Calculated properties

Crystal  Space group  Theory  Result
AgRuF$_6$  P$\bar{3}$1c  r2SCAN shifted to the HSE06 gap  long-wavelength refractive index 2.05; ε$_∞$ 4.21; index of refraction at 589 nm 3.92; birefringence Δn at long wavelengths 0.127; Δn at 589 nm 0.447; direct absorption onset at α = 1 μm⁻¹ 2.08 eV
C$_{10}$H$_{20}$CuN$_2$O$_4$  P1  r2SCAN+rVV10  electric field gradient (EFG) V$_{zz}$ at copper nuclei -6.68 ×10²¹ V/m²; EFG asymmetry parameter η at the Cu site 0.67; magnitude of the Cu quadrupole coupling constant 35.5 MHz; highest pure quadrupole resonance frequency of copper 19.1 MHz
AlHSe  Pnnm  r2SCAN+rVV10  magnitude of the H quadrupole coupling constant 0.072 MHz; highest pure quadrupole resonance frequency of hydrogen 0.055 MHz; electric field gradient (EFG) V$_{zz}$ at selenium nuclei -11.4 ×10²¹ V/m²; EFG asymmetry parameter η at the Se site 0.12
Sc4Ru2Cu  R-3m  DFT (r2SCAN)  average Bader volume of Sc 12.0 Å3; average Bader volume of Ru 31.3 Å3; average Bader volume of Cu 18.1 Å3
La2GeTe  Pmmn  r2SCAN+rVV10  electronic density of states at the Fermi level N(E$_F$) 0.094 per eV per atom
La$_5$Cu$_6$O$_4$S$_7$  Imma  DFT (r2SCAN)  formation energy from the elements -1.98 eV/atom
Ni2NbSn  P63/mmc  DFT (r2SCAN)  electric field gradient (EFG) V$_{zz}$ at nickel nuclei 0.01 ×10²¹ V/m²; electric field gradient (EFG) V$_{zz}$ at niobium nuclei -6.30 ×10²¹ V/m²; EFG asymmetry parameter η at the Nb site 0.00; magnitude of the Nb quadrupole coupling constant 48.7 MHz; highest pure quadrupole resonance frequency of niobium 8.12 MHz; electric field gradient (EFG) V$_{zz}$ at tin nuclei 12.9 ×10²¹ V/m²
Cs$_3$RbCu$_2$As$_2$  Pm  r2SCAN+rVV10  electron effective mass 0.42 m₀
LuB$_{12}$  Fm$\bar{3}$m  DFT (r2SCAN)  second-order elastic constant C$_{11}$ 435 GPa; second-order elastic constant C$_{12}$ 120 GPa; second-order elastic constant C$_{44}$ 253 GPa
Sc2MgGa2  P4/mbm  DFT (r2SCAN)  shortest Ga–Ga distance 2.51 angstrom; nearest-neighbour bond length d(Sc–Ga) 2.82 angstrom; nearest-neighbour bond length d(Mg–Ga) 2.84 angstrom
Cl1 Cs2 I5 U1  I4mm  r2SCAN+U  occupied I 5p band center relative to the valence band maximum -1.20 eV; chlorine 3p occupation number per atom 5.4; occupied Cl 3p band center relative to the valence band maximum -2.66 eV
melilite-type Na$_2$LiBe$_2$F$_7$  -  DFT (r2SCAN)  Pugh ratio (K/G) 2.54; v$_l$ 5.10 km s⁻¹; transverse speed of sound 2.59 km s⁻¹; average sound speed v$_{avg}$ 2.90 km s⁻¹; Debye temperature 385 K; κ$_L$,min 1.1 W/(m·K)
Rb$_3$Tl$_2$PaO$_6$  P$\bar{3}$m1  hybrid DFT (HSE06)  calculated E$_{gap}$ with SO coupling 0.00 eV
CaCu3Al5  Cmcm  DFT (r2SCAN)  resistivity–mean free path product along the worst axis 23.7 ×10⁻¹⁶ Ω m²
ZrW$_4$O$_{12}$  I4/mmm  hybrid DFT (HSE06)  calculated bandgap energy 0.00 eV
KNa2CrH6  P21/c  DFT (r2SCAN)  volume per atom 12.8 Å³ per atom
In2GaF8  C2/m  DFT (r2SCAN)  R(450 nm) 2 %; R(550 nm) 6 %; R(633 nm) 32 %; R(650 nm) 39 %
C$_{18}$H$_{10}$Br$_2$N$_2$O$_4$  P2$_1$/c  r2SCAN+rVV10  formation energy from the elements -0.14 eV/atom
Sc$_4$Co$_3$Ru  P4/mmm  DFT (r2SCAN)  nearest-neighbour bond length d(Sc–Co) 2.70 angstrom; nearest-neighbour bond length d(Sc–Ru) 2.74 angstrom
SrPbBi2TiNb2O12  I4mm  DFT (r2SCAN)  E_above_hull 25 meV per atom; crystal binding energy relative to isolated atoms 5.68 eV/atom; volumetric mass density 7.60 g cm⁻³; formation energy E$_f$ calculated with spin–orbit coupling (SOC) -2.414 eV/atom
NaYbF4  P1  DFT (r2SCAN)  μ_0M_s 0.17 T
Cs2GeSe3  C2/m  r2SCAN+rVV10  calculated bandgap energy 2.04 eV
AuAs$_2$  C2/c  DFT (r2SCAN)  interband ε$_2$ at 3 eV 17; interband ε$_2$ at 5 eV 9.1
Zn4P6ON12  I-43m  DFT (r2SCAN)  electron effective mass 0.99 m₀
Ca$_3$Be$_6$(B$_3$O$_{10}$)(BO$_3$)$_2$F  P6$_3$/m  r2SCAN shifted to the HSE06 gap  direct absorption onset at α = 1 μm⁻¹ 8.31 eV; calculated offset of the absorption onset above the band gap 0.58 eV; direct absorption onset at α = 10 μm⁻¹ 8.83 eV; direct contribution to the absorption coefficient at 589 nm 0.00 per μm; ideal solar cell efficiency η (thickness L = 0.5 μm, direct absorption) 0.0 %
Sr$_2$RhPd$_3$Ga$_4$  P$\bar{4}$m2  DFT (r2SCAN)  nearest-neighbour bond length d(Pd–Ga) 2.51 angstrom; nearest-neighbour bond length d(Rh–Ga) 2.51 angstrom; nearest-neighbour bond length d(Sr–Pd) 3.32 angstrom
BaAg$_2$S$_2$  I4$_1$/amd  r2SCAN+rVV10  average Bader volume of Ag 24.6 Å3; average Bader volume of Ba 26.0 Å3; average Bader volume of S 27.7 Å3
GeSiTe$_3$  P$\bar{3}$1m  r2SCAN+rVV10  absorptive part ε$_2$ of the interband dielectric function averaged from 800 to 2500 nm 9.4
BaMg$_4$AuZn$_2$  R$\bar{3}$m  DFT (r2SCAN)  resistivity–mean free path product along the worst axis 44.0 ×10⁻¹⁶ Ω m²
Sr3Pd4Sn2As2  P-3m1  DFT (r2SCAN)  nearest-neighbour bond length d(Pd–As) 2.56 angstrom; nearest-neighbour bond length d(Pd–Sn) 2.62 angstrom; nearest-neighbour bond length d(Sr–As) 3.21 angstrom; nearest-neighbour bond length d(Sr–Pd) 3.28 angstrom
Y$_6$GaAs$_2$Se$_3$  C2/m  DFT (r2SCAN)  second-order elastic constant C$_{44}$ 75.2 GPa; second-order elastic constant C$_{55}$ 43.9 GPa; second-order elastic constant C$_{66}$ 38.7 GPa; second-order elastic constant C$_{15}$ 14.8 GPa; second-order elastic constant C$_{25}$ -8.8 GPa; second-order elastic constant C$_{35}$ -5.8 GPa
SrRhPt2Ga4  R-3m  DFT (r2SCAN)  interband ε$_2$ at 3 eV 7.2; interband ε$_2$ at 5 eV 6.7